Q: What does PBEsol on r2SCAN geometries give for an interstitial Sn atom in organosilicate glass (SiCOH) with one methyl per three Si atoms (mean over the most stable site of each cell) (remark: not checked against measurements; the glass is a bond-switching model)?
A: The ε(+2/+1) − Ev is 2.09 eV and the ε(+1/0) − Ev is 2.59 eV.

Q: What does dielectric-dependent range-separated hybrid r2SCAN give for Ag-for-Mo substitution in a freestanding 2H-phase MoTe2 monolayer (remark: the defect holds the carrier little better than the perfect sheet does; such values missed their lab check)?
A: The ε(-1/-2) − Ev is 1.86 eV, the Ec − ε(-1/-2) is 0.04 eV and the defect level ε(-1/-2) with respect to the vacuum level is -3.53 eV.

Q: What does G₀W₀@r2SCAN + r2SCAN relaxation energies give for a Br-for-F substitution in sellaite (MgF2) (remark: an unsure finite-size correction; the host's gap may be too narrow; not converged with the cell's size; not checked against measurements)?
A: The ε(+2/+1) − Ev is 3.40 eV.

Q: What does HSE06 hybrid DFT give for Pt on Ga's site in zinc-blende GaP (space group F-43m) (in its lowest form at each charge) (remark: the spin is unsure; not checked against measurements)?
A: The ε(0/-1) − Ev is 0.92 eV, the linear pressure coefficient of ε(0/-1) − E_VBM is -12 meV/GPa and the pressure coefficient of the (0/-1) transition level relative to the conduction band, as depth below the CBM is -8 meV/GPa.

Task: estimate the r2SCAN meta-GGA result for a Tc-for-Al substitution in α-Al2O3 (M_tot = 1 μ_B at q = -1, M_tot = 0 μ_B at q = -2) (remark: this method missed its lab check).
Answer: ε(-1/-2) − Ev 6.07 eV and Ec − ε(-1/-2) 1.08 eV

Q: What does HSE06 + a hydrogenic model with r2SCAN's band mass give for interstitial Li in γ-InSe (space group R3m) (remark: a lower state may be missing; this method missed its lab check)?
A: The ε(+1/0) − Ev is 1.13 eV and the Ec − ε(+1/0) is 0.02 eV.

Task: estimate the HSE06 hybrid DFT result for Ga on Zr's site next to Ga on Zr's site in monoclinic ZrO2 (space group P21/c) (in its lowest form at each charge) (remark: its two charges lie on unlike sites or axes; not checked against measurements).
Answer: ε(0/-2) − Ev 1.59 eV, linear pressure coefficient of ε(0/-2) − E_VBM -3 meV/GPa and pressure coefficient of the (0/-2) transition level relative to the conduction band, as depth below the CBM -1 meV/GPa

Q: What does rev-vdW-DF2 give for a vacancy on an inner site of S in free-standing monolayer TiS3 (remark: a shallow level, mostly set by the cell's size; depends on the cell's size; the same atoms are lower as another defect; such values missed their lab check)?
A: The ε(+1/0) − Ev is 0.02 eV and the Ec − ε(+1/0) is 0.28 eV.

Q: What does HSE06 hybrid DFT give for As on F's site in CaF2 (space group Fm-3m) (remark: a lower state may be missing; an unsure finite-size correction; the carriers may be the host's own; a charge may not be stable; the host's gap may be too narrow)?
A: The ε(+6/+4) − Ev is 0.31 eV.

Q: What does G₀W₀@r2SCAN + r2SCAN relaxation energies give for a Ru-for-Si substitution in orthorhombic C1 N4 Si2 (space group Aea2, #41) (remark: less sure for a partly filled d or f shell; the host's gap may be too narrow; not converged with the cell's size; not checked against measurements)?
A: The ε(+1/0) − Ev is 2.00 eV and the ε(0/-1) − Ev is 3.41 eV.

Task: estimate the DD-r2SCAN result for the complex formed by an As-for-N substitution and a native N interstitial in Ga1 N1 (M_tot = 0 μ_B at q = +3, M_tot = 1 μ_B at q = +2) (remark: it has rearranged away from the named sites; one charge is never the lowest (negative U)).
Answer: ε(+3/+2) − Ev 1.70 eV and Ec − ε(+3/+2) 1.99 eV

Q: What does DD-RSH-CAM give for a Li-for-Te substitution in alpha-TeO2 (remark: the host's gap may be too wide)?
A: The ε(-1/-3) − Ev is 1.92 eV and the Ec − ε(-1/-3) is 3.05 eV.

Q: What does HSE06 hybrid DFT give for a C-for-O substitution in Mg1 O1 (M_tot = 0 μ_B at q = +4, M_tot = 1 μ_B at q = +3) (remark: it has rearranged away from the named sites; one charge is never the lowest (negative U); an unsure charge correction)?
A: The ε(+4/+3) − Ev is 2.21 eV and the Ec − ε(+4/+3) is 4.33 eV.

Task: estimate the r2SCAN meta-GGA result for interstitial O in amorphous In-Ga oxide (In:Ga = 1:1) (at a site where it rests at charge 0 as a peroxide ion, with O bonded to Ga at 2.00 Å, In at 2.16 Å, and O bonded to In at 2.22 Å, In at 2.34 Å, In at 2.53 Å) (remark: a learned potential made the glass; not checked against measurements, and a related check on crystals missed; one site in one model; includes a lasting rearrangement of the glass).
Answer: ε(0/-2) − Ev 0.73 eV

Task: estimate the DD-r2SCAN result for the complex formed by a Mg-for-Zn substitution and a Zn antisite on the Ga site in monoclinic Ga1 In1 O4 Zn1 (space group P2/m, #10) (no cation disorder, net spin moment per supercell 1 μB in charge state 0 and 0 μB in charge state -1).
Answer: ε(0/-1) − Ev 1.27 eV and Ec − ε(0/-1) 2.81 eV

Q: What does r2SCAN with HSE06 band edges give for a Pt-for-Si substitution in zircon-type HfSiO4 (remark: spin-orbit coupling matters here, and is left out; less sure for a partly filled d or f shell; the host's gap may be too narrow)?
A: The ε(-1/-2) − Ev is 4.21 eV and the Ec − ε(-1/-2) is 3.04 eV.

Q: What does HSE06 hybrid DFT give for a S-for-O substitution in rhombohedral BaTiO3 (remark: the host's gap is unsure)?
A: The ε(+4/+2) − Ev is 1.49 eV, the Ec − ε(+4/+2) is 2.67 eV, the ε(+2/0) − Ev is 1.60 eV and the Ec − ε(+2/0) is 2.56 eV.

Task: estimate the r2SCAN meta-GGA result for an Au-for-Si substitution in 3C-SiC (M_tot = 2 μ_B at q = -1, M_tot = 1 μ_B at q = -2) (remark: the spin is unsure; one charge would lose its carrier to a band; this method missed its lab check).
Answer: ε(-1/-2) − Ev 1.83 eV and Ec − ε(-1/-2) -0.10 eV

Task: estimate the r2SCAN with HSE06 band edges result for interstitial Pd in orthorhombic Mg1 O2 Zn1 (space group Pmc21, #26) (ordered alloy) (remark: a lower state may be missing; less sure for a partly filled d or f shell; an unsure finite-size correction; the host's gap may be too narrow).
Answer: ε(+3/+2) − Ev 0.52 eV, Ec − ε(+3/+2) 3.35 eV, ε(+2/+1) − Ev 1.40 eV and Ec − ε(+2/+1) 2.46 eV

Task: estimate the DD-RSH-CAM result for a Rh-for-Zr substitution in Hf1 O4 Zr1 (space group P21, #4) (ordered alloy) (remark: less sure for a partly filled d or f shell; a charge may not be stable).
Answer: ε(+2/+1) − Ev 1.04 eV and Ec − ε(+2/+1) 5.68 eV

Task: estimate the DD-RSH-CAM result for Br on O's site in alpha-quartz GeO2 (space group P3121) (remark: the host's gap may be too wide; this method missed its lab check).
Answer: ε(+1/-1) − Ev 6.65 eV and Ec − ε(+1/-1) 1.73 eV

Q: What does r2SCAN meta-GGA give for a Tc-for-In substitution in In1 P1 (lowest-energy configuration for each charge state)?
A: The ε(+1/0) − Ev is 0.25 eV, the linear pressure coefficient of ε(+1/0) − E_VBM is -19 meV/GPa and the pressure coefficient of the (+1/0) transition level relative to the conduction band, as depth below the CBM is 105 meV/GPa.

Q: What does G₀W₀@r2SCAN + r2SCAN+rVV10 relaxation energies give for interstitial Au in 2H-MoSe2 (space group P63/mmc) (remark: a lower state may be missing; spin-orbit coupling matters here, and is left out; less sure for a partly filled d or f shell; not converged with the cell's size; not checked against measurements)?
A: The ε(+1/0) − Ev is 1.02 eV.

Task: estimate the HSE06 hybrid DFT result for the complex formed by an Al-for-Si substitution and a Zr-for-Si substitution in alpha-quartz SiO2 (spin magnetic moments of 2 and 1 μB in charge states +1 and 0, respectively, metastable in charge state +1) (remark: the same atoms are lower as another defect).
Answer: ε(+1/0) − Ev 0.11 eV and Ec − ε(+1/0) 7.71 eV

Q: What does r2SCAN with HSE06 band edges + a hydrogenic model with r2SCAN's band mass give for I on Se's site in MgZn3Se4 (space group P-43m) (an ordered alloy) (remark: the host's gap may be too narrow; this method missed its lab check)?
A: The ε(+1/0) − Ev is 2.61 eV and the Ec − ε(+1/0) is 0.03 eV.

Task: estimate the HSE06 hybrid DFT result for interstitial Cu in cubic Al1 Ga3 P4 (space group P-43m, #215) (ordered alloy) (remark: a lower state may be missing; a less sure level; may be too deep; less sure for a partly filled d or f shell; this method missed its lab check).
Answer: ε(+1/0) − Ev 2.14 eV and Ec − ε(+1/0) 0.15 eV

Task: estimate the HSE06 hybrid DFT result for an As-for-O substitution in O1 Zn1 (M_tot = 0 μ_B at q = +3, M_tot = 1 μ_B at q = +2) (remark: it has rearranged away from the named sites; the same atoms are lower as another defect; one charge is never the lowest (negative U)).
Answer: ε(+3/+2) − Ev 1.29 eV and Ec − ε(+3/+2) 1.26 eV

Q: What does PBEsol on r2SCAN geometries give for an extra Ta atom in hydrogenated amorphous silicon nitride (SiN:H) with 20% H (mean over cells' lowest sites) (remark: not checked against measurements; the glass is a bond-switching model; this method may prefer other sites; the guest binds to a flaw of the glass in some cells)?
A: The ε(+4/+3) − Ev is 0.37 eV.

Task: estimate the HSE06 hybrid DFT result for the complex formed by a Be-for-Ga substitution and a C-for-O substitution in monoclinic Ga2O3 (lowest-energy configuration for each charge state) (remark: the pair may not be bound; not checked against measurements).
Answer: ε(+1/-1) − Ev 3.19 eV, linear pressure coefficient of ε(+1/-1) − E_VBM -16 meV/GPa and pressure coefficient of the (+1/-1) transition level relative to the conduction band, as depth below the CBM 62 meV/GPa

Task: estimate the rev-vdW-DF2 result for an adatom of Ni on the Se face on free-standing monolayer WSSe (Janus 2H) (remark: such values missed their lab check).
Answer: ε(+1/0) − Ev -0.29 eV, Ec − ε(+1/0) 2.03 eV, defect level ε(+1/0) with respect to the vacuum level -5.93 eV, ε(0/-1) − Ev 1.99 eV, Ec − ε(0/-1) -0.25 eV and defect level ε(0/-1) with respect to the vacuum level -3.65 eV

Task: estimate the HSE06 hybrid DFT result for N substituting for S in free-standing monolayer 1T-SnS2 (remark: a charge is only barely stable; such values missed their lab check).
Answer: ε(+2/0) − Ev 0.35 eV, Ec − ε(+2/0) 2.17 eV and defect level ε(+2/0) with respect to the vacuum level -7.09 eV

Task: estimate the DD-r2SCAN result for the complex formed by a C-for-Si substitution and a Ti-for-Si substitution in beta-Si3N4 (spin magnetic moments of 0 and 1 μB in charge states -2 and -3, respectively, metastable in charge state -2) (remark: it has rearranged away from the named sites).
Answer: ε(-2/-3) − Ev 4.86 eV and Ec − ε(-2/-3) 2.09 eV